Simulation summary

Compound & Space group & System & Functional & Electron affinity [eV] \\
\hline
CsSnSe$_3$ & No. 2 & (1 0 0) face, 17.7 Å thick layer & TM & 3.72 \\